Relaxed structures from a DFT study of the reaction O-H* + Ti(NMe2)4 → O-Ti(NMe2)3* + HNMe2 (first ligand exchange) on Si(111), with one OH on each top Si atom

They can include metastable forms, forms that only their symmetry keeps from distorting, and reference structures, such as a clean host or a free molecule. Many lattices were held, and may come from another functional. Learned potentials proposed many of the starting structures, and made any amorphous part.

A slab (8 C, 42 H, 4 N, 9 O, 54 Si and 1 Ti atoms), relaxed in r2SCAN+rVV10 with the first 27 atoms held:
118
Lattice="11.531 0 0 -5.7655 9.9861 0 0 0 30" pbc="T T F"
H 1.922 1.11 6
H 5.765 1.11 6
H 9.609 1.11 6
H 0 4.439 6
H 3.843 4.439 6
H 7.687 4.439 6
H -1.922 7.767 6
H 1.922 7.767 6
H 5.765 7.767 6
Si 1.922 1.11 7.495
Si 5.765 1.11 7.495
Si 9.609 1.11 7.495
Si 0 4.438 7.495
Si 3.844 4.438 7.495
Si 7.687 4.438 7.495
Si -1.922 7.767 7.495
Si 1.922 7.767 7.495
Si 5.766 7.767 7.495
Si 0 0 8.28
Si 3.844 0 8.28
Si 7.687 0 8.28
Si -1.922 3.329 8.28
Si 1.922 3.329 8.28
Si 5.766 3.329 8.28
Si -3.844 6.657 8.28
Si 0 6.657 8.28
Si 3.844 6.657 8.28
Si -1.919 3.339 10.619
Si 1.93 3.347 10.621
Si 5.765 3.33 10.608
Si 0.007 6.648 10.631
Si -3.845 6.664 10.637
Si 3.853 6.667 10.647
Si -1.942 9.973 10.625
Si 1.931 9.966 10.618
Si 5.765 9.981 10.635
Si 7.687 2.205 11.342
Si 0.011 2.226 11.375
Si 3.847 2.213 11.37
Si 5.774 5.536 11.418
Si -1.923 5.554 11.422
Si 1.935 5.556 11.448
Si -0.007 8.876 11.38
Si -3.858 8.875 11.468
Si 3.849 8.887 11.468
Si 0.029 2.225 13.712
Si 3.853 2.203 13.704
Si 7.666 2.198 13.662
Si -0.027 8.851 13.717
Si -1.935 5.532 13.78
Si 1.945 5.544 13.82
Si 5.774 5.53 13.77
Si -3.884 8.859 13.852
Si 3.835 8.906 13.853
Si 1.944 1.124 14.533
Si 5.767 1.077 14.48
Si 9.608 1.203 14.503
Si -0.001 4.422 14.532
Si 7.682 4.373 14.52
Si 3.875 4.387 14.551
Si -1.929 7.749 14.556
Si 5.716 7.711 14.623
Si 1.886 7.777 14.551
O 5.79 0.971 16.155
O 1.993 1.202 16.206
O 9.542 1.532 16.157
O 3.912 4.104 16.192
O -0.06 4.249 16.202
O 7.669 4.165 16.179
O 5.687 7.406 16.235
O -1.826 7.678 16.224
O 1.77 7.74 16.222
H 10.37 1.875 16.521
H 2.322 2.048 16.541
H 8.276 3.462 16.457
H 5.752 1.826 16.603
H 1.44 8.562 16.605
H -0.194 5.075 16.682
H -1.852 8.539 16.659
H 4.082 4.825 16.827
H 5.195 7.878 16.968
H 0.103 0.06 17.591
H 3.324 9.725 17.642
H 2.067 4.708 17.883
H 6.638 5.877 17.887
H 2.126 6.397 18.375
H 3.91 3.2 18.496
H -3.361 6.466 18.516
H -4.675 8.893 18.487
C 5.906 9.432 18.502
N 4.792 8.495 18.565
C 3.511 9.193 18.584
C 2.39 5.383 18.689
H 2.689 8.488 18.746
C 7.293 5.85 18.767
H 7.631 4.809 18.886
N 3.82 5.271 18.934
C 4.196 3.911 19.286
H 0.143 0.137 19.362
H 5.276 3.838 19.438
H 3.477 9.938 19.395
H 1.804 5.126 19.587
Ti 4.83 6.803 19.57
N 6.608 6.327 19.954
H 3.699 3.579 20.213
H -3.227 6.935 21.049
C 7.412 6.296 21.147
N 4.076 7.205 21.267
H 5.062 9.062 21.271
H 7.769 5.276 21.363
H 3.022 5.424 21.59
C 4.4 8.464 21.904
H 6.831 6.642 22.004
C 3.233 6.372 22.09
H 3.497 9.061 22.107
H 2.272 6.863 22.312
H 4.91 8.305 22.867
H 3.713 6.148 23.056

A slab (8 C, 42 H, 4 N, 9 O, 54 Si and 1 Ti atoms), relaxed in r2SCAN+rVV10 with the first 27 atoms held:
118
Lattice="11.531 0 0 -5.7655 9.9861 0 0 0 30" pbc="T T F"
H 1.922 1.11 6
H 5.765 1.11 6
H 9.609 1.11 6
H 0 4.439 6
H 3.844 4.439 6
H 7.687 4.439 6
H -1.922 7.768 6
H 1.922 7.768 6
H 5.765 7.768 6
Si 1.922 1.11 7.495
Si 5.766 1.11 7.495
Si 9.609 1.11 7.495
Si 0 4.438 7.495
Si 3.844 4.438 7.495
Si 7.687 4.438 7.495
Si -1.922 7.767 7.495
Si 1.922 7.767 7.495
Si 5.766 7.767 7.495
Si 0 0 8.28
Si 3.844 0 8.28
Si 7.687 0 8.28
Si -1.922 3.329 8.28
Si 1.922 3.329 8.28
Si 5.766 3.329 8.28
Si -3.844 6.658 8.28
Si 0 6.658 8.28
Si 3.844 6.658 8.28
Si 3.83 0.014 10.626
Si 7.689 0.009 10.623
Si 11.526 0.006 10.633
Si 1.934 3.311 10.639
Si 5.768 3.324 10.636
Si 9.61 3.324 10.638
Si 0 6.644 10.608
Si -3.838 6.664 10.626
Si 3.849 6.664 10.616
Si -0.01 8.87 11.333
Si 0.002 2.22 11.443
Si 7.687 2.22 11.444
Si -1.918 5.546 11.409
Si 1.932 5.543 11.369
Si 5.769 5.552 11.389
Si -3.85 8.881 11.422
Si 3.838 8.878 11.412
Si 3.861 2.217 11.472
Si -0.02 8.839 13.647
Si 1.946 5.522 13.701
Si 5.774 5.536 13.731
Si 0.006 2.196 13.811
Si 7.693 2.202 13.815
Si -1.901 5.523 13.761
Si -3.855 8.856 13.78
Si 3.817 8.863 13.764
Si 3.888 2.188 13.86
Si 0.045 4.431 14.526
Si 3.86 4.443 14.537
Si 7.692 4.439 14.527
Si -1.913 7.745 14.511
Si 1.87 7.731 14.473
Si 5.737 7.74 14.528
Si 5.82 0.993 14.577
Si 1.938 1.079 14.575
Si 9.608 1.077 14.588
O 1.696 7.647 16.138
O 5.915 0.526 16.172
O 1.942 0.95 16.248
O 9.588 0.867 16.231
O 0.149 4.43 16.196
O 7.681 4.445 16.199
O 3.829 4.503 16.207
O 5.683 7.599 16.2
O -1.862 7.681 16.183
H 1.262 8.438 16.492
H 0.445 5.273 16.565
H 7.831 5.316 16.588
H 4.074 5.359 16.58
H -1.797 8.547 16.608
H 1.934 1.795 16.713
H 5.561 8.439 16.661
H 6.218 1.072 16.939
H 9.439 1.597 16.874
H 4.878 2.771 17.64
H -1.698 4.245 17.776
H -0.059 2.315 17.866
H 2.816 9.454 17.891
H 6.365 3.582 18.103
H 4.483 0.48 18.301
C 5.621 2.858 18.445
H 10.976 0.827 18.699
N 6.243 1.571 18.739
C -0.613 1.918 18.729
N 9.533 2.36 18.702
C -2.085 3.816 18.707
H 8.406 4.142 18.819
H 2.157 8.05 18.76
H 3.895 8.402 18.806
C 2.894 8.865 18.814
C 5.235 0.581 19.098
H 5.098 3.268 19.325
H -0.069 9.59 19.265
H -1.509 4.24 19.545
Ti 8.022 1.495 19.564
H -0.096 2.27 19.638
H 4.691 0.862 20.015
N 2.698 9.695 19.986
C 2.816 8.973 21.227
N 7.83 2.322 21.264
H 2.077 8.159 21.29
H 3.812 8.513 21.331
H 5.741 2.193 21.417
H 9.909 2.584 21.433
C 6.602 2.545 21.99
C 8.992 2.772 22
H 2.658 9.647 22.071
H 6.45 3.615 22.207
H 8.943 3.85 22.218
H 6.606 2.016 22.956
H 9.08 2.247 22.964

A slab (6 C, 35 H, 3 N, 9 O, 54 Si and 1 Ti atoms), relaxed in r2SCAN+rVV10 with the first 27 atoms held:
108
Lattice="11.531 0 0 -5.7655 9.9861 0 0 0 30" pbc="T T F"
H 1.922 1.11 6
H 5.765 1.11 6
H 9.609 1.11 6
H 0 4.439 6
H 3.843 4.439 6
H 7.687 4.439 6
H -1.922 7.767 6
H 1.922 7.767 6
H 5.765 7.767 6
Si 1.922 1.11 7.495
Si 5.765 1.11 7.495
Si 9.609 1.11 7.495
Si 0 4.438 7.495
Si 3.844 4.438 7.495
Si 7.687 4.438 7.495
Si -1.922 7.767 7.495
Si 1.922 7.767 7.495
Si 5.766 7.767 7.495
Si 0 0 8.28
Si 3.844 0 8.28
Si 7.687 0 8.28
Si -1.922 3.329 8.28
Si 1.922 3.329 8.28
Si 5.766 3.329 8.28
Si -3.844 6.657 8.28
Si 0 6.657 8.28
Si 3.844 6.657 8.28
Si 0.021 0.014 10.635
Si 7.694 0.005 10.607
Si -1.914 3.322 10.627
Si 1.914 3.338 10.644
Si 5.764 3.325 10.619
Si 0.009 6.647 10.623
Si 3.846 6.647 10.631
Si 7.676 6.663 10.633
Si -1.94 9.979 10.625
Si 0.003 8.878 11.349
Si 3.842 2.213 11.39
Si 7.688 2.218 11.391
Si -1.928 5.549 11.379
Si 5.766 5.534 11.426
Si 3.858 8.882 11.355
Si 0 2.224 11.466
Si 1.928 5.555 11.461
Si -3.847 8.869 11.473
Si 3.844 2.186 13.731
Si 7.685 2.201 13.734
Si -1.939 5.522 13.716
Si 0.007 8.854 13.674
Si 3.859 8.877 13.679
Si -0.008 2.201 13.847
Si 1.925 5.539 13.841
Si 5.752 5.511 13.786
Si -3.847 8.845 13.863
Si 5.77 1.06 14.487
Si 7.685 4.41 14.533
Si -1.867 7.722 14.511
Si 5.712 7.73 14.545
Si 1.944 7.807 14.487
Si 1.944 1.099 14.584
Si 9.57 1.07 14.556
Si -0.038 4.446 14.569
Si 3.845 4.37 14.574
O 5.789 0.85 16.157
O 9.345 1.052 16.197
O 3.857 4.131 16.215
O 7.676 4.398 16.206
O -0.191 4.493 16.238
O -1.635 7.578 16.168
O 5.499 7.704 16.176
O 1.981 8 16.163
O 2.052 1.108 16.254
H 1.697 8.888 16.428
H 2.353 1.953 16.615
H 8.459 3.986 16.595
H -0.397 5.378 16.569
H -1.476 8.417 16.617
H 9.636 0.29 16.749
H 5.816 1.672 16.662
H 3.936 4.92 16.815
H -3.759 7.092 17.372
H 1.91 6.613 17.854
Ti 4.837 7.61 17.873
H 2.055 4.882 18.159
N 3.864 5.968 18.336
H 0.212 0.286 18.35
N 4.094 9.323 18.418
C 2.412 5.872 18.478
C -3.787 7.21 18.452
H 8.055 0.425 18.6
H 10.376 1.384 18.564
H -3.124 8.044 18.731
C 10.773 0.397 18.84
H 2.123 8.652 18.76
H 4.101 3.94 18.882
H -3.374 6.294 18.903
N 6.394 7.45 18.907
H 5.582 4.911 18.964
C 2.771 9.501 18.992
C 4.506 4.929 19.141
H 2.105 6.015 19.526
H 10.923 0.387 19.93
H 2.817 9.6 20.089
H 4.327 5.083 20.217
C 6.284 7.578 20.346
H 5.247 7.766 20.645
H -4.63 8.408 20.721
H 6.618 6.659 20.851

A slab (6 C, 35 H, 3 N, 9 O, 54 Si and 1 Ti atoms), relaxed in r2SCAN+rVV10 with the first 27 atoms held:
108
Lattice="11.531 0 0 -5.7655 9.9861 0 0 0 30" pbc="T T F"
H 1.922 1.11 6
H 5.765 1.11 6
H 9.609 1.11 6
H 0 4.439 6
H 3.843 4.439 6
H 7.687 4.439 6
H -1.922 7.767 6
H 1.922 7.767 6
H 5.765 7.767 6
Si 1.922 1.11 7.495
Si 5.765 1.11 7.495
Si 9.609 1.11 7.495
Si 0 4.438 7.495
Si 3.844 4.438 7.495
Si 7.687 4.438 7.495
Si -1.922 7.767 7.495
Si 1.922 7.767 7.495
Si 5.766 7.767 7.495
Si 0 0 8.28
Si 3.844 0 8.28
Si 7.687 0 8.28
Si -1.922 3.329 8.28
Si 1.922 3.329 8.28
Si 5.766 3.329 8.28
Si -3.844 6.657 8.28
Si 0 6.657 8.28
Si 3.844 6.657 8.28
Si 7.672 0.013 10.622
Si 1.929 3.333 10.611
Si 5.785 3.34 10.644
Si 9.6 3.329 10.628
Si 3.852 6.644 10.63
Si 0.006 6.656 10.625
Si 7.674 6.66 10.641
Si -1.925 9.974 10.618
Si 5.767 9.982 10.624
Si 0.005 2.225 11.369
Si 3.853 2.213 11.359
Si 1.928 5.542 11.41
Si -1.923 5.553 11.395
Si -3.844 8.88 11.431
Si -0.002 8.874 11.409
Si 3.825 8.875 11.362
Si 7.697 2.215 11.467
Si 5.765 5.551 11.488
Si 0.03 2.209 13.704
Si 3.867 2.205 13.684
Si -1.91 5.532 13.74
Si 3.811 8.832 13.69
Si 1.943 5.523 13.76
Si -3.834 8.883 13.793
Si 0.009 8.851 13.761
Si 7.713 2.18 13.854
Si 5.779 5.548 13.885
Si 9.695 1.034 14.489
Si 1.957 1.141 14.525
Si 5.741 1.075 14.538
Si 0.012 4.413 14.51
Si -1.912 7.738 14.536
Si 5.734 7.828 14.547
Si 3.847 4.379 14.557
Si 7.737 4.415 14.586
Si 1.916 7.731 14.558
O 9.993 0.865 16.167
O 5.595 0.989 16.203
O 2.055 1.348 16.169
O 3.829 4.195 16.221
O 0.003 4.304 16.185
O -1.882 7.601 16.209
O 1.849 7.644 16.199
O 5.561 8.119 16.157
O 7.86 4.347 16.253
H 3.114 3.614 16.521
H 10.273 1.708 16.553
H 5.34 1.821 16.622
H 0.074 5.157 16.632
H 8.198 5.151 16.667
H -1.571 8.393 16.664
H 1.358 0.949 16.75
H 2.452 8.175 16.79
H 6.116 6.12 17.415
Ti 5.07 8.962 17.711
H 8.382 0.91 17.782
H 1.271 9.821 18.125
N 0.464 0.443 18.318
H 0.478 2.572 18.296
N 3.173 8.906 18.26
C 8.067 0.082 18.416
H 10.408 1.839 18.521
C 6.156 6.266 18.493
H -3.594 9.225 18.574
H 2.479 0.98 18.687
C -0.059 1.73 18.758
H 7.187 6.088 18.845
N 5.713 7.595 18.845
C 1.762 0.185 18.934
H 3.217 6.901 18.93
H 1.603 7.627 18.857
H 5.519 5.498 18.96
C 2.658 7.823 19.097
H 8.047 0.422 19.464
H 0.027 1.837 19.85
H 1.684 0.138 20.031
H 2.709 8.082 20.166
C 5.702 7.808 20.277
H 5.341 8.812 20.52
H 6.709 7.694 20.704
H 5.046 7.082 20.78

A slab (6 C, 35 H, 3 N, 9 O, 54 Si and 1 Ti atoms), relaxed in r2SCAN+rVV10 with the first 27 atoms held:
108
Lattice="11.531 0 0 -5.7655 9.9861 0 0 0 30" pbc="T T F"
H 1.922 1.11 6
H 5.765 1.11 6
H 9.609 1.11 6
H 0 4.439 6
H 3.843 4.439 6
H 7.687 4.439 6
H -1.922 7.767 6
H 1.922 7.767 6
H 5.765 7.767 6
Si 1.922 1.11 7.495
Si 5.765 1.11 7.495
Si 9.609 1.11 7.495
Si 0 4.438 7.495
Si 3.844 4.438 7.495
Si 7.687 4.438 7.495
Si -1.922 7.767 7.495
Si 1.922 7.767 7.495
Si 5.766 7.767 7.495
Si 0 0 8.28
Si 3.844 0 8.28
Si 7.687 0 8.28
Si -1.922 3.329 8.28
Si 1.922 3.329 8.28
Si 5.766 3.329 8.28
Si -3.844 6.657 8.28
Si 0 6.657 8.28
Si 3.844 6.657 8.28
Si 7.679 0.01 10.615
Si -1.924 3.342 10.628
Si 1.92 3.323 10.609
Si 5.774 3.333 10.617
Si -0.004 6.661 10.632
Si 3.849 6.653 10.627
Si -5.752 9.982 10.625
Si -1.926 9.961 10.639
Si -3.847 6.665 10.65
Si -0.002 2.218 11.381
Si 3.85 2.21 11.35
Si 7.69 2.223 11.407
Si 1.92 5.539 11.384
Si 5.765 5.54 11.434
Si -1.922 5.558 11.444
Si 0.017 8.875 11.436
Si 3.837 8.889 11.363
Si -3.85 8.877 11.491
Si 0.003 2.203 13.718
Si 3.861 2.186 13.672
Si 1.925 5.505 13.726
Si 3.862 8.913 13.693
Si 7.696 2.217 13.755
Si -1.925 5.549 13.813
Si 5.748 5.527 13.797
Si 0.05 8.856 13.804
Si -3.848 8.875 13.89
Si 5.769 1.105 14.52
Si 9.621 1.123 14.545
Si 1.944 1.16 14.545
Si 0.001 4.403 14.529
Si 3.823 4.365 14.522
Si 2.022 7.719 14.484
Si 5.697 7.752 14.549
Si 7.675 4.425 14.564
Si -1.879 7.768 14.593
O 5.664 1.081 16.192
O 9.673 1.235 16.188
O 2.012 1.373 16.207
O 3.714 4.118 16.166
O 0.007 4.352 16.206
O 7.592 4.397 16.234
O 2.292 7.588 16.167
O 5.361 7.735 16.158
O -1.761 7.732 16.262
H 2.59 2.11 16.457
H 5.629 1.958 16.595
H 0.171 3.47 16.564
H 1.702 6.933 16.565
H 8.396 4.085 16.666
H -1.667 8.604 16.665
H 9.58 0.435 16.775
H 3.684 4.913 16.767
H -4.083 7.688 17.422
Ti 4.412 7.711 17.72
H 1.565 9.007 17.815
H 7.675 0.708 18.157
H 1.758 4.99 18.309
N 3.651 5.968 18.274
N 3.593 9.423 18.266
C 2.164 9.664 18.443
H 5.496 4.976 18.516
H 1.686 6.752 18.507
C -4.211 7.713 18.502
C 2.275 5.858 18.744
H 9.802 1.426 18.818
H 4.072 3.95 18.752
H 11.177 0.311 18.895
C 4.482 4.957 18.923
H -3.703 6.833 18.927
N 5.917 7.719 18.851
H -3.704 8.609 18.897
C 10.105 0.401 19.075
H 1.865 9.528 19.495
H 2.238 5.751 19.84
H 4.531 5.108 20.011
H 9.911 0.262 20.15
C 5.704 7.709 20.283
H 4.634 7.686 20.521
H 6.175 6.83 20.748
H 6.134 8.604 20.755

A slab (6 C, 35 H, 3 N, 9 O, 54 Si and 1 Ti atoms), relaxed in r2SCAN+rVV10 with the first 27 atoms held:
108
Lattice="11.531 0 0 -5.7655 9.9861 0 0 0 30" pbc="T T F"
H 1.922 1.11 6
H 5.765 1.11 6
H 9.609 1.11 6
H 0 4.439 6
H 3.844 4.439 6
H 7.687 4.439 6
H -1.922 7.768 6
H 1.922 7.768 6
H 5.765 7.768 6
Si 1.922 1.11 7.495
Si 5.766 1.11 7.495
Si 9.609 1.11 7.495
Si 0 4.438 7.495
Si 3.844 4.438 7.495
Si 7.687 4.438 7.495
Si -1.922 7.767 7.495
Si 1.922 7.767 7.495
Si 5.766 7.767 7.495
Si 0 0 8.28
Si 3.844 0 8.28
Si 7.687 0 8.28
Si -1.922 3.329 8.28
Si 1.922 3.329 8.28
Si 5.766 3.329 8.28
Si -3.844 6.658 8.28
Si 0 6.658 8.28
Si 3.844 6.658 8.28
Si 0.005 0.008 10.624
Si 3.839 0.013 10.625
Si 7.695 0.004 10.607
Si -1.92 3.337 10.629
Si 1.933 3.321 10.646
Si 5.757 3.333 10.635
Si -0.006 6.63 10.62
Si -3.843 6.659 10.633
Si 3.842 6.654 10.624
Si 0.004 8.862 11.321
Si -0.004 2.223 11.425
Si 7.687 2.221 11.385
Si -1.931 5.547 11.45
Si 1.924 5.545 11.423
Si 5.764 5.556 11.421
Si -3.841 8.881 11.41
Si 3.849 8.878 11.38
Si 3.855 2.216 11.477
Si -0.004 8.846 13.632
Si 7.678 2.216 13.724
Si 3.847 8.881 13.718
Si -0.024 2.204 13.783
Si -1.935 5.528 13.824
Si 1.919 5.545 13.78
Si 5.753 5.556 13.776
Si -3.84 8.866 13.762
Si 3.853 2.21 13.868
Si 5.805 1.028 14.495
Si 9.567 1.09 14.546
Si -1.892 7.773 14.511
Si 1.911 7.797 14.481
Si 5.756 7.778 14.537
Si 1.894 1.085 14.562
Si 0.008 4.416 14.563
Si 7.648 4.412 14.559
Si 3.839 4.464 14.594
O 5.944 0.776 16.157
O 1.793 0.943 16.233
O 9.496 0.931 16.196
O 0.059 4.298 16.234
O 7.558 4.317 16.196
O 3.731 4.614 16.238
O -1.76 7.811 16.175
O 5.712 7.787 16.211
O 1.788 8.004 16.15
H 6.579 0.068 16.359
H -1.559 8.684 16.536
H 2.619 7.86 16.62
H 5.946 8.641 16.598
H 8.982 1.573 16.734
H 1.517 1.754 16.678
H 0.22 5.135 16.686
H 4.498 4.364 16.806
H -3.651 6.76 17.508
H 4.991 1.799 17.785
Ti 7.251 3.848 17.939
H 3.545 2.755 18.115
N 8.31 2.3 18.446
C 4.574 2.557 18.449
H -1.449 3.446 18.366
N 5.365 3.782 18.416
H 10.339 1.704 18.507
H 8.372 0.195 18.606
C -3.481 6.65 18.578
H 6.756 0.909 18.746
C 9.699 2.536 18.834
H -2.459 6.993 18.795
H 3.693 4.972 18.906
C 7.808 1.055 19
N 7.864 5.277 18.99
H 5.263 5.764 19.132
H -4.18 7.315 19.111
C 4.733 4.815 19.229
H 4.518 2.149 19.47
H 9.8 2.629 19.927
H 7.902 1.036 20.098
H 4.71 4.531 20.293
C 8.061 5.07 20.408
H 7.875 4.026 20.682
H -2.442 5.322 20.712
H 7.376 5.701 20.996

A slab (6 C, 35 H, 3 N, 9 O, 54 Si and 1 Ti atoms), relaxed in r2SCAN+rVV10 with the first 27 atoms held:
108
Lattice="11.531 0 0 -5.7655 9.9861 0 0 0 30" pbc="T T F"
H 1.922 1.11 6
H 5.765 1.11 6
H 9.609 1.11 6
H 0 4.439 6
H 3.843 4.439 6
H 7.687 4.439 6
H -1.922 7.767 6
H 1.922 7.767 6
H 5.765 7.767 6
Si 1.922 1.11 7.495
Si 5.765 1.11 7.495
Si 9.609 1.11 7.495
Si 0 4.438 7.495
Si 3.844 4.438 7.495
Si 7.687 4.438 7.495
Si -1.922 7.767 7.495
Si 1.922 7.767 7.495
Si 5.766 7.767 7.495
Si 0 0 8.28
Si 3.844 0 8.28
Si 7.687 0 8.28
Si -1.922 3.329 8.28
Si 1.922 3.329 8.28
Si 5.766 3.329 8.28
Si -3.844 6.657 8.28
Si 0 6.657 8.28
Si 3.844 6.657 8.28
Si 3.828 0.016 10.637
Si 7.68 0.005 10.609
Si 1.938 3.332 10.639
Si 5.765 3.316 10.626
Si 9.597 3.338 10.634
Si -0.008 6.629 10.634
Si -3.815 6.671 10.63
Si 3.837 6.659 10.613
Si -5.758 9.984 10.622
Si 5.781 5.556 11.324
Si -0.009 8.863 11.337
Si -0.003 2.224 11.373
Si 7.686 2.21 11.423
Si 1.933 5.549 11.439
Si 3.836 8.883 11.367
Si 3.853 2.228 11.478
Si -1.926 5.538 11.493
Si -3.845 8.882 11.456
Si 5.798 5.55 13.635
Si -0.009 2.193 13.706
Si -0.016 8.823 13.651
Si 3.818 8.861 13.699
Si 7.676 2.182 13.781
Si 1.955 5.529 13.808
Si -3.849 8.865 13.834
Si 3.867 2.206 13.87
Si -1.937 5.509 13.893
Si 5.785 0.991 14.544
Si 9.618 1.069 14.512
Si 0.04 4.376 14.546
Si 3.943 4.472 14.543
Si 5.714 7.73 14.479
Si 1.896 7.77 14.512
Si 1.888 1.117 14.566
Si 7.608 4.394 14.574
Si -1.896 7.764 14.573
O 5.496 7.526 16.13
O 5.839 0.631 16.167
O 9.679 0.893 16.178
O 1.735 1.127 16.23
O 0.167 4.124 16.208
O 7.317 4.343 16.187
O 4.214 4.641 16.207
O -1.739 7.842 16.233
O 1.838 7.821 16.182
H 4.44 5.559 16.444
H -1.354 8.676 16.537
H 1.532 8.675 16.519
H 1.39 1.961 16.576
H 5.188 8.321 16.584
H 9.828 1.702 16.681
H 0.274 4.93 16.729
H 5.824 1.398 16.823
H 9.397 3.685 17.309
H 3.661 2.973 17.595
Ti 6.483 4.101 17.827
H 3.823 1.247 17.936
N 5.593 2.381 18.212
C 4.137 2.25 18.258
C 9.373 3.634 18.398
H 7.456 6.682 18.541
H 9.729 2.641 18.729
N 5.661 5.587 18.694
H 3.803 6.593 18.67
H 6.001 7.672 18.666
H -1.43 4.37 18.778
H 5.828 0.389 18.88
N 8.046 3.915 18.887
H 3.707 4.844 18.927
H 7.282 1.399 19.015
C 6.474 6.745 19.016
C 6.195 1.4 19.114
C 4.298 5.733 19.152
H 3.759 2.403 19.281
H 6.616 6.835 20.105
H 5.938 1.605 20.164
H 4.261 5.904 20.24
C 8.008 4.016 20.331
H 6.998 4.255 20.674
H 8.693 4.797 20.693
H 8.313 3.069 20.803
